First-principles data

Compound; System; Theory; Average effective coordination number of O; Mean bond length around O [Å]
Al,Ta-codoped polar orthorhombic HfO2 (Pca2₁) with 6.25% Al and 6.25% Ta on the cation sites; on a (001) polar-phase template at 0% epitaxial strain, in its own energetically favored orientation, one Hf28Al2Ta2O64 quasirandom configuration; r²SCAN+rVV10; 3.3; 2.105
tetragonal ZrO2:Sc,Mo (P42/nmc, 12.5% Sc and 6.25% Mo relative to all cations); unstressed, disorder represented by a single Zr26Sc4Mo2O64 quasirandom cell; r²SCAN+rVV10; 3.2; 2.111